platinum dialuminide in Fm3̄m, V_Al–P complex, P coordination: 4 Pt + 6 Al / r2SCAN+rVV10 on rescaled r2SCAN geometries (remark: not checked against measurements; the lowest interstitial has a host atom off its site, which may take a high barrier to reach; in the undisturbed crystal it would dissolve less, bind to vacancies much more strongly and perhaps move faster) / binding energy of interstitial P to the vacancy (positive if they attract, without zero-point energy): 1.61 eV / binding energy of interstitial P to the vacancy (positive if they attract, with zero-point energy from r2SCAN): 1.60 eV
TiSi in Pnma, P trapped at a vacancy of Si, P next to 2 Si and 7 Ti / RPBE on rescaled r2SCAN geometries (remark: not checked against measurements) / binding energy of interstitial P to the vacancy (positive if they attract, without zero-point energy): 5.71 eV / binding energy of interstitial P to the vacancy (positive if they attract, with zero-point energy from r2SCAN): 5.72 eV
CoSi2 in Fm-3m, P trapped at a vacancy of Co, P next to 8 Si / r2SCAN (remark: not checked against measurements) / binding energy of interstitial P to the vacancy (positive if they attract, without zero-point energy): 1.83 eV / binding energy of interstitial P to the vacancy (positive if they attract, with zero-point energy): 1.84 eV